| compound | space group | case | method | remark | result | experiment |
|---|---|---|---|---|---|---|
| SnPtSe<sub>4</sub> | C2/m | freestanding sheet, 2 layers thick | vdW-DF-cx | - | CBM depth below vacuum 4.93 eV | - |
| SnSi<sub>7</sub>C<sub>4</sub>Ge<sub>4</sub> | P3m1 | - | GFN1-xTB (tight binding) | - | density of states within about 0.4 eV of the Fermi energy 0.084 states/eV per atom; isotropic shear modulus μ (Hill approximation) 49.96 GPa; polycrystalline Young's modulus (Hill) 130.1 GPa; c<sub>11</sub> 173.9 GPa; c<sub>12</sub> 70.09 GPa; c<sub>13</sub> 68.67 GPa | - |
| zinc-blende InSb | F-43m | (110) surface, 7.0 Å film | revPBE | - | CBM depth below vacuum 4.21 eV | electron affinity = 4.59 eV (single crystal, (110) face, photoelectric threshold minus gap) |
| (11-20) GeSiC surface | P3m1 | 8.3 Å slab | PET-OMAD-S (machine-learned potential) | - | surface energy γ 0.95 J/m² | - |
| Cd10SeSTe8 | #6 | - | PBE | doubtful: it relaxed to a cell whose proportions differ from the given one's by over 8% | ΔE<sub>f</sub> -0.48 eV/atom | - |
| ScTaGaAl | - | (110) surface slab, thickness: approx. 7 Å, indexing: ordered cell | LDA | - | WF 4.26 eV | - |
| Mo<sub>4</sub>S<sub>3</sub>Se<sub>4</sub>Te | P3m1 | V<sub>Mo</sub><sup>0</sup> defect (site 2 of 4), 48 atoms per supercell | PBE+D3(BJ) | doubtful: the moment doesn't fit the electron count, so bands are partly filled on this k-mesh | net spin magnetisation per cell 0.560 Bohr magnetons; highest spin magnetic moment among all atomic sites 0.081 Bohr magnetons | - |
| ZrSiS | P4/nmm | Se substituting for S, 1 in 8 | MACE-MPA-0 (machine-learned potential) | - | substitution energy E<sub>sub</sub> 0.50 eV | - |
| Ge<sub>2</sub>N<sub>2</sub>O | Cmc2<sub>1</sub> | V<sub>Ge</sub><sup>0</sup> defect, 30 atoms per supercell | HSE06@PBE | - | calculated occupied-unoccupied gap 1.800 eV; net spin magnetisation per cell 4 Bohr magnetons; highest spin magnetic moment among all atomic sites 0.436 Bohr magnetons | - |
| (001) PdSn<sub>4</sub> surface | Ccce | 9.8 Å slab | PET-OMat-S (machine-learned potential) | - | surface energy γ 0.56 J/m² | - |
| tin dioxide | P6<sub>3</sub>mc | freestanding sheet, layer count 1 | rev-vdW-DF2 | - | direction-averaged hole mass m<sub>h</sub> (harmonic mean) 3.605 mₑ | - |
| (11-20) hexagonal delafossite ScCuO<sub>2</sub> surface | - | 8.1 Å slab | rigid-ion Morse (force field) | - | surface energy γ 1.19 J/m² | - |
| BN | P-6m2 | sheet, 4 layers | rev-vdW-DF2 | - | cleavage energy 0.39 J/m² | - |
| C40 NbSi2 | P6422 | As substituting for Si, 16.7% As | SCAN | - | density of states within about 0.4 eV of the Fermi energy 0.287 states/eV per atom | - |
| (110) RuCoZnGe surface | F-43m | 4.1 Å slab | PBEsol | - | average distance from each atom to its closest neighbor 2.481 Å; slab thickness between the outermost nuclei 2.690 Å; smallest interatomic separation 2.443 Å | - |
| CsCl-type IrAl | - | - | rev-vdW-DF2 | doubtful | density of states within about 0.4 eV of the Fermi energy 0.255 states/eV per atom | - |
| (11-20) VSi<sub>3</sub>C<sub>4</sub> surface | P3m1 | 7.8 Å slab | PBE | - | surface energy γ 2.35 J/m² | - |
| Li2AuAlAs2 | R3m | (11-20)-oriented surface, film 6.4 angstroms in thickness | PBEsol | - | CBM depth below vacuum 4.23 eV | - |
| Sn<sub>3</sub>Ge<sub>3</sub>N<sub>8</sub> | R3 | Ge<sub>Sn</sub><sup>0</sup> defect, 28 atoms per supercell | PBE0@PBE | - | calculated largest energy gap near the Fermi level 2.083 eV; calculated occupied-unoccupied gap 2.083 eV | - |
| Li4H3ZnN3 | Imm2 | C substituting for N (site 1 of 2), 8.33% C | revPBE | - | net spin magnetisation per cell 1 Bohr magnetons; highest spin magnetic moment among all atomic sites 0.213 Bohr magnetons | - |
| tetragonal LaC2 | I4/mmm | - | r2SCAN+D3(BJ) | doubtful: it includes the strain energy of another functional's geometry | ΔE<sub>f</sub> -0.37 eV/atom | formation enthalpy = -17 kcal/mol, or -0.246 eV/atom (298 K) |
| Ru<sub>4</sub>GeSi<sub>3</sub> | R3 | V<sub>Ru</sub><sup>0</sup> defect (next to 1 Ge, 6 Ru and 6 Si), 32 atoms per supercell | PBE | - | mean radial shift ⟨Δr⟩ of the defect's first neighbours (negative if inward) -0.060 Å; maximum change in position of a host atom 0.199 Å | - |
| (110) lead metastannate surface | Cmcm | 9.3 Å slab | r2SCAN | - | ionization energy 5.56 eV | - |
| BaSrF<sub>4</sub> | Pmn2<sub>1</sub> | V<sub>F</sub><sup>0</sup> defect (next to 3 Ba and 1 Sr), 24 atoms per supercell | HSE06@PBE | - | calculated largest energy gap near the Fermi level 6.572 eV; calculated occupied-unoccupied gap 1.239 eV; net spin magnetisation per cell 1 Bohr magnetons; highest spin magnetic moment among all atomic sites 0.035 Bohr magnetons | - |